Computed values

Crystal	Space group	System	Theory	Remark	Result
La₂Ni₃MnGe₄	P4̄m2	-	AM05	doubtful	spin polarisation near the Fermi level 10.46 %
Ag₂Al₂S₃Te	C2	-0.8% uniaxial strain along [001]	HSE06	-	volume 23.4 Å^3/atom
AgAu₂Sn₄	R3̄m	-	GGA-PBEsol	doubtful	average DOS within approximately ±0.2 eV of the Fermi level 0.407 states/eV per atom
rhombohedral Al4C3	R-3m	+2.4% shear strain between [1-100] and [11-20]	r²SCAN	doubtful	CBM effective mass 0.35 m_0
MgZnSn2P4O16	C2/m	-	SevenNet-0 (machine-learned potential)	-	volume 12.1 Å^3/atom
Ag₂In₂STe₃	C2	at 6 GPa	HSE06	-	theoretical smallest valence-to-conduction band gap at the same k-point 1.452 eV
VTe (vanadium monotelluride)	Cmcm	+2% biaxial strain in the (001) plane, other dimensions held	HSE06	-	theoretical band-gap energy 0.45 eV
NaPbLaBr₆	P3	-	GGA-PBEsol	-	lattice parameter a 7.975 angstrom; unit-cell parameter c 4.577 angstrom; ρ 5.589 g/cm^3; mean NN distance 3.035 angstrom
La2PdAuO6	R-3	-	PBEsol+DMFT	-	largest screened d-shell local moment in the paramagnetic phase 0.086 Bohr magnetons; instantaneous d-shell moment (maximum over sites) 1.129 Bohr magnetons; effective mass enhancement 1.031
Ga₅Al₃Te₃Se₅	P3m1	-	LDA	-	hole effective mass (harmonic mean over directions) 0.248 m_0
HfMn₂Sb₂	I4/mmm	-	r²SCAN	-	average DOS within approximately ±0.2 eV of the Fermi level 0.533 states/eV per atom; spin polarisation near the Fermi level -13.53 %; shear modulus (VRH average) 25.54 GPa; Hill Young's modulus E_H 69.64 GPa; C11 113.5 GPa; C12 98.34 GPa
Sn₃VS₃Se₅	P3m1	-	GAM	doubtful: it includes the strain energy of another functional's geometry	ΔE_f 0.07 eV per atom
Pb₂CdBeS₄	P3m1	on the lattice of Pb2CdBeSe4	HSE06	-	theoretical smallest valence-to-conduction band gap at the same k-point 1.830 eV; hole effective mass (harmonic mean over directions) 1.569 m_0
Y₂Co₄SiGe	Amm2	spins alternating (110) planes	GGA-PBEsol	-	ρ 7.008 g/cm^3; mean NN distance 2.412 angstrom
LaPdZn	Pnma	+2% uniaxial strain along [001]	r²SCAN	-	volume 21.6 Å^3/atom
KAu₂P	I4̄2d	+1.5% biaxial strain in the (001) plane	B3LYP	-	theoretical band-gap energy 2.06 eV
CaZnGe	P6₃/mmc	-	GGA-PBEsol	-	average DOS within approximately ±0.2 eV of the Fermi level 0.201 states/eV per atom; shear modulus (VRH average) 43.11 GPa; Hill Young's modulus E_H 102.5 GPa; C11 152.8 GPa; C12 35.48 GPa; C13 29.13 GPa
C₂H₈MnN₂O₄Te₂	P2₁/c	at 8 GPa	LDA	-	largest on-site spin moment 4.326 Bohr magnetons
Mg₂CuF₈	C2/m	-	SevenNet-0 (machine-learned potential)	-	lowest Γ-point phonon frequency excluding acoustic modes (imaginary reported as negative) 48.11 cm-1
CrCo2	Cmcm	-	PET-OMat-S (machine-learned potential)	-	shear modulus (VRH average) 113.5 GPa; Hill Young's modulus E_H 289.6 GPa; Poisson's ratio (Hill) 0.276; polycrystalline longitudinal sound velocity 6.439 km s⁻¹; transverse sound velocity v_t of the polycrystalline aggregate 3.583 km s⁻¹; Debye temperature from elastic constants 540.2 K
Cd₄ZnS₅	I4̄m2	-0.8% biaxial strain in the (001) plane	r²SCAN	-	volume 24.1 Å^3/atom
Nb₄CrCN₄	I4mm	-	SevenNet-l3i5 (machine-learned potential)	-	volume 11.0 Å^3/atom
HfAu₄Hg	C2/m	-	GGA-PBEsol	-	average DOS within approximately ±0.2 eV of the Fermi level 0.331 states/eV per atom
AcLaTl2Te3Se	C2/m	+0.5% biaxial strain in the (001) plane	HSE06	-	theoretical band-gap energy 1.84 eV
CI₄ (carbon tetraiodide)	Cmc2₁	-	HSE06+D3	-	CBM effective mass 1.69 m_0
Zn4TeSSe2	Cm	-2.4% uniaxial strain along [010]	r²SCAN	-	distance from selenium to the furthest atom in its first coordination sphere 2.492 angstrom; avg. transverse strain ε_T 0.659 %
BaScLiTe₃	P2₁/m	-	r²SCAN	doubtful	hole effective mass (harmonic mean over directions) 0.528 m_0
Pb₃SeTe₂	P3̄m1	-	GW (G0W0 from HSE06)	-	theoretical smallest valence-to-conduction band gap at the same k-point 1.226 eV
Tl₂MnSiSe₄	I4̄2m	-	MS-B86bl	-	largest on-site spin moment 4.394 Bohr magnetons
BiNi₂GaO₆	R3	-1.2% biaxial strain in the (11-20) plane	HSE06	-	magnetic moment per atom 0.20 μB per atom
LiCuAg₂Cl₄	Pmm2	-	MS-PBEl	doubtful: it includes the strain energy of another functional's geometry	energy relative to the I4̄2m ordering 0.009 meV/atom
HfPtS₄	C2/m	-	r2SCAN+D3(BJ)	-	ΔE_f -1.11 eV per atom